Task: estimate the rVV10 result for Sn$_{3}$GeO$_{4}$ (space group Cm).
Answer: cell parameter a 5.167 Å, unit-cell parameter b 4.658 Å, c-axis length 11.89 Å, volumetric mass density 5.719 g/cm^3, avg. NN distance r$_{NN}$ 2.101 Å and conventional-cell β 91.54 °

Task: estimate the PBE result for ZnCdSSe (space group Pmm2).
Answer: cell parameter a 4.075 Å, unit-cell parameter b 4.123 Å, c-axis length 5.885 Å, volumetric mass density 4.850 g/cm^3 and avg. NN distance r$_{NN}$ 2.463 Å

Q: What does PBE+U give for CdNiF4 (space group I4/mcm)?
A: The cell parameter a is 5.367 Å and the c-axis length is 10.57 Å.

Q: What does PBE give for Sn2GeSi (space group Pmm2) (-2.25% uniaxial strain along [100])?
A: The cell parameter a is 4.190 Å, the unit-cell parameter b is 4.352 Å, the c-axis length is 6.237 Å, the volumetric mass density is 4.936 g/cm^3, the avg. NN distance r$_{NN}$ is 2.573 Å and the shortest Si–neighbor distance in the first coordination shell is 2.494 Å.